Simulation summary

orthorhombic cesium gadolinium magnesium telluride CsGdMgTe3 in Cmcm by DFT-r2SCAN => volume 38.9 Å³ per atom
tetragonal radium yttrium oxide RaY2O2 (001) surface in I4/mmm by r2SCAN+rVV10 => work function 2.23 eV